{"compound": "dried amorphous SiO2, with strained, exposed Si and 1.4 free OH per nm²", "system": "O atom (bonded to C, and to Si of the surface) of intact adsorbed MeCHO, coverage 0.69 per nm²", "method": "r2SCAN ΔSCF on r2SCAN+rVV10 geometries", "remark": "its lab check passed, but had no case like this; one small patch, and a learned potential made the glass; the surface is metastable, as it has a lower form; at best metastable, as a reacted form is lower", "O 1s initial-state shift vs. the substrate line [eV]": 2.65}
{"compound": "OH-terminated amorphous Al2O3 (7.2 OH nm⁻²)", "system": "O atom (bonded to O and Al of the surface) of reacted atomic O (turned into HO2 (with OH from the slab, on Al)), surface concentration Γ = 0.90 nm⁻²", "method": "r2SCAN ΔSCF on r2SCAN+rVV10 geometries", "remark": "not checked against measurements; one small patch, and a learned potential made the glass; the surface is metastable, as it has a lower form; other products may be lower", "initial-state contribution to the O 1s core-level shift relative to O bonded to 2 H in gas-phase H2O [eV]": -0.01}
{"compound": "OH-terminated amorphous HfO2 (6.7 OH nm⁻²)", "system": "surface O atom (bonded to O and 2 Hf; 2.2 Å below the adsorbate-free surface's top heavy atom) beside reacted F2 (split into 2 × F (on Hf)), surface concentration Γ = 0.84 nm⁻²", "method": "r2SCAN ΔSCF on r2SCAN+rVV10 geometries", "remark": "its lab check passed, but had no case like this; one small patch, and a learned potential made the glass; other products may be lower", "O 1s initial-state shift vs. the substrate line [eV]": 2.50}
{"compound": "Si(100)-(2×1) with every dimer capped by one OH and one H, the OH groups aligned on one side of the row", "system": "O atom (in MoO2; bonded to Mo; one of 2 alike) of the adsorbed product of the step O-H* + O-MoO2Cl* → (O)2MoO2* + HCl (earlier: MoO2Cl2 binds at O-H and loses Cl as HCl), surface concentration Γ = 0.85 nm⁻²", "method": "r2SCAN ΔSCF on r2SCAN+rVV10 geometries", "remark": "not checked against measurements; the product may have lower forms", "ΔBE_initial(O 1s) vs. O bonded to Mo in MoO2Cl2(g) [eV]": -1.42}